| Formula | Space group | Case | Functional | Remark | Result |
|---|---|---|---|---|---|
| CaIrIn$_{4}$ (001) | Pmma | thickness t = 22.3 Å | GGA-PBEsol | - | specific surface energy 0.95 J/m2 |
| Mg$_{3}$RhPt$_{2}$ | P$\bar{3}$m1 | - | GGA-PBEsol | - | K$_{0}$ 134 GPa |
| Zn$_{3}$Al$_{2}$Sn$_{3}$N$_{8}$ | P$\bar{4}$ | Ge substitutional on Al (site 2 of 2), on 1 of 4 sublattice sites | HSE | - | calculated largest E$_{g}$ near the Fermi energy 1.533 eV; calculated energy separation between the highest filled and lowest empty states 0.000 eV |
| SnTeS$_{4}$ | C2/m | 2D form, 1L | HSE06+D3 | - | calculated min. direct gap 1.680 eV |
| Sc$_{3}$Ge$_{2}$ | R$\bar{3}$ | neutral Sc self-interstitial, Sc-rich case, periodic cell with 30 atoms | BEEF-vdW | doubtful: it includes the strain energy of another functional's geometry | formation energy 0.50 eV |
| HgZn$_{2}$S$_{2}$Te | P3m1 | Sb substitutional on Te (next to 4 Zn), on 1 of 8 sublattice sites | GGA-PBEsol | doubtful | total spin moment per cell 0.333 Bohr magnetons; maximum spin magnetic moment on a single atom 0.070 Bohr magnetons |
| BaSnBi2 | Cmcm | (010) surface, 12.3 Å film | r²SCAN | - | calculated band gap 0.00 eV |
| SiO2 | Cmc21 | - | HSE | - | unit cell dimension a 8.618 angstrom; lattice parameter b 10.31 angstrom; lattice parameter c 8.857 angstrom |
| Ir$_{2}$Co$_{3}$Ag | P3m1 | - | r²SCAN | - | cell volume per atom 13.3 Å³ per atom |
| InNbO$_{4}$ | P2/c | Li substitutional on In, on 1 of 8 sublattice sites | MACE-MPA-0 (machine-learned potential) | - | substitutional energy 1.39 eV |
| Ag$_{5}$Zn$_{2}$Ga$_{4}$ (100) | C2/m | thickness t = 9.2 Å | BEEF-vdW | - | work function φ 4.61 eV |
| TiCo$_{6}$Si$_{5}$ | P2/m | - | GGA-PBEsol | - | DOS within ~0.4 eV of E$_{F}$ 0.703 states/eV per atom; spin polarisation of the electronic states near the Fermi level -3.38 %; maximum spin magnetic moment on a single atom 0.487 Bohr magnetons |
| RuCo$_{2}$Ni$_{2}$ (100) | C2/m | thickness t = 10.8 Å | HSE12s | doubtful: the cells may be in different spin or electronic states, so their differences needn't come from the stated change | net magnetic moment μ 1.62 μB per atom |
| TiV$_{3}$C$_{2}$P$_{2}$ | P3m1 | As substitutional on P (next to 3 Ti and 3 V), on 1 of 8 sublattice sites | GGA-PBEsol | - | substitutional energy 0.69 eV |
| WCr3 | Fm-3m | (110) surface, 6.2 Å film | PBEsol+SOC | doubtful | DOS within ~0.2 eV of E$_{F}$ 1.121 states/eV per atom; maximum spin magnetic moment on a single atom 0.000 Bohr magnetons |
| Li$_{4}$Al$_{2}$GaBSe$_{8}$ | C2 | - | PET-OMat-S (machine-learned potential) | - | K$_{0}$ 39 GPa |